Simulation summary

Q: What does rev-vdW-DF2 give for the reaction PH2* → PH* + H* on Al-terminated NiAl(100) (remark: not checked against measurements)?
A: The reaction energy E_rxn, non-interacting separate adsorbates is -0.83 eV.

Q: What does RPBE//rev-vdW-DF2 give for the elementary step CO2* → CO* + O* on O-covered Ru(10-15) with 8.9 preadsorbed O atoms per nm² (lateral cell area: 1.35 nm²) (remark: not checked against measurements; the layer rearranges into a higher form than its reference, and a lower one may exist; the search may have missed a lower arrangement of the layer)?
A: The reaction energy E_rxn, non-interacting separate adsorbates is 0.54 eV.

Task: estimate the rev-vdW-DF2//r²SCAN+rVV10 result for the etch step *NH2 + *NH → *N + NH3(g) (NH3 forming from NH2 and a neighbouring NH; once the site has reacted with 3 HCl) on clean ZrN(100) slab (A = 1.36 nm² per surface cell) (remark: not checked against measurements; its electronic state is in doubt; the initial surface may have a lower form).
Answer: reaction energy to the separated products 0.49 eV and reaction energy to the adsorbed products, before desorption -0.79 eV

Task: estimate the PBE0-D3(BJ) on r²SCAN+rVV10 geometries result for the reaction Si-C + H2S → Si-SH + H-C of one molecule with one Si-C bond in hybrid organosilica glass (SiCOH) with CH2 substituted for one in four bridging oxygens (simulation cell Si32C16O48H32) (for one 1.9 Å Si–C bond selected for low product energy, attacked Si coordinated by 1 O and 3 C, leaving C by 2 H and 2 Si, at 108°, 109° and 117° to the breaking bond) (remark: the same calculation in r2SCAN+rVV10 missed its lab check on reaction energies; the glass is a bond-switching model).
Answer: energy of reaction from the separated gas molecule and glass, negative when energetically favored -0.74 eV

Task: estimate the r²SCAN+rVV10//rev-vdW-DF2 result for the elementary step MoO2Cl2* + SiCl3* → MoO2Cl* + SiCl4* on Si-terminated Mo5Si3(110) (remark: this method puts whole depositions too far uphill).
Answer: reaction energy E_rxn, non-interacting separate adsorbates 0.80 eV

Task: estimate the optB88-vdW//rev-vdW-DF2 result for the surface reaction AlH(CH3)2* → Al(CH3)2* + H* on aluminum-terminated Al3Ti(110) precovered with 8.6 CH3/nm² (lateral cell area: 1.4 nm²) (remark: this method puts whole depositions too far uphill; an adsorbed state may be short-lived; the layer rearranges into a lower form than its reference; the surface itself rearranges; the layer has a lower arrangement that the search missed; the layer is metastable).
Answer: reaction energy E_rxn, non-interacting separate adsorbates 1.95 eV

Task: estimate the rev-vdW-DF2 result for the reaction Al(CH3)3* → Al(CH3)2* + CH3* on Al-terminated RuAl(100) precovered with 2.5 (EtCp) per nm² (1.61 nm² cell) (remark: this method puts whole depositions too far uphill; the layer rearranges into a higher form than its reference, and a lower one may exist; an adsorbed state may be short-lived; the search may have missed a lower arrangement of the layer).
Answer: reaction energy E_rxn, non-interacting separate adsorbates 0.50 eV

Task: estimate the r²SCAN+rVV10//rev-vdW-DF2 result for the elementary step SiHCl* → SiH* + Cl* at the Co/Si-terminated (110) surface of CoSi2 (remark: not checked against measurements).
Answer: reaction energy E_rxn, non-interacting separate adsorbates -0.63 eV